Computed values

At the r2SCAN+rVV10 level, Cs5AgSb2 [#166] shows a m_e* in the ab plane of 0.66 m_0 and a c-axis electron effective mass of 0.41 m_0.
According to r2SCAN+rVV10, Pb3O2(SO4) [#11] has a m_e*[010] of 0.73 m_0, an electron mass 17° off the ab-plane normal of 1.3 m_0 and a m_e* at 17° from a of 4.1 m_0.
According to DFT (r2SCAN), ilmenite-type ZnGeO3 [#148] has a m_e* in the ab plane of 0.26 m_0 and a c-axis electron effective mass of 0.27 m_0.
At the DFT (r2SCAN) level, Sr2Fe3O3Se2 [Pbam] shows an electron effective mass along [100] of 12 m_0, a m_e*[010] of 15 m_0 and a c-axis electron effective mass of 22 m_0.
At the r2SCAN+U level, KCeF4 [#62] shows a m_e*[010] of 29 m_0.
According to DFT (r2SCAN), Y3ONSe2 [#12] has a m_e*[010] of 0.43 m_0, an electron effective mass in a direction tilted 10 degrees from the c axis of 3.1 m_0 and a CB effective mass m_e* at 10° from the a* direction of 6.0 m_0.
At the DFT (r2SCAN) level, Cs2Ca(SeO3)2 [#166] shows a m_e* in the ab plane of 1.8 m_0 and a c-axis electron effective mass of 5.3 m_0.
At the DFT (r2SCAN) level, EuV2PoO8 [#119] shows a m_e* in the ab plane of 11 m_0 and a c-axis electron effective mass of 1.5 m_0.
According to r2SCAN+rVV10, BiSbO3 [R-3] has a m_e* in the ab plane of 1.2 m_0 and a c-axis electron effective mass of 0.69 m_0.
At the r2SCAN+U+rVV10 level, K2MnCrCl6 [#87] shows a m_e* in the ab plane of 2.6 m_0 and a c-axis electron effective mass of 15 m_0.
According to r2SCAN+U, Sr2MnTiO6 [#123] has a m_e* in the ab plane of 0.27 m_0.
According to DFT (r2SCAN), SmAlO3 [Pnma] has an electron effective mass along [100] of 0.58 m_0, a m_e*[010] of 0.97 m_0 and a c-axis electron effective mass of 1.2 m_0.
At the r2SCAN+rVV10 level, Tl3AsSe4 [#62] shows a c-axis electron effective mass of 0.83 m_0, a m_e*[010] of 1.0 m_0 and an electron effective mass along [100] of 1.3 m_0.
According to r2SCAN+rVV10, Ba2YInS5 [#36] has an electron effective mass along [100] of 0.22 m_0, a c-axis electron effective mass of 0.39 m_0 and a m_e*[010] of 0.65 m_0.
According to r2SCAN+U+rVV10, CsCrGe2Br8 [#147] has a m_e* in the ab plane of 1.5 m_0 and a c-axis electron effective mass of 16 m_0.
At the DFT (r2SCAN) level, Ca2InVO6 [#14] shows a m_e*[010] of 2.3 m_0, an electron effective mass in a direction tilted 6 degrees from the c axis of 2.8 m_0 and a CB effective mass m_e* at 6° from the a* direction of 7.3 m_0.
At the r2SCAN+rVV10 level, C14H15NO [P-1] shows a m_e* at 2° from a of 1.9 m_0, an effective electron mass at 10° to the [011] direction of 4.0 m_0 and an effective electron mass at 6° to the [01−1] direction of 37 m_0.
At the r2SCAN+rVV10 level, C16H19NO4 [#4] shows a m_e*[010] of 17 m_0.
At the DFT (r2SCAN) level, TlIn2F7 [#65] shows a c-axis electron effective mass of 0.96 m_0, an electron effective mass along [100] of 1.8 m_0 and a m_e*[010] of 6.2 m_0.
At the r2SCAN+rVV10 level, C6H16Cl2N2O3 [#4] shows a CB effective mass m_e* at 22° from the a* direction of 0.97 m_0, an electron effective mass in a direction tilted 22 degrees from the c axis of 1.1 m_0 and a m_e*[010] of 1.2 m_0.
According to r2SCAN+U, Li2CoGeO4 [Pc] has a m_e* at 11° from a of 0.47 m_0 and a m_e* perpendicular to that axis of 0.49 m_0.
According to r2SCAN+rVV10, Cs3Pr2YSe6 [#12] has a m_e*[010] of 0.46 m_0, an electron effective mass along [100] of 0.46 m_0 and a conduction-band effective mass normal to the (001) plane of 0.61 m_0.
According to r2SCAN+U+rVV10, KFeBr3 [#62] has a m_e*[010] of 10 m_0.
At the r2SCAN+U level, AgCr(SO4)2 [#12] shows a m_e*[010] of 4.8 m_0 and a m_e* at 4° from a of 39 m_0.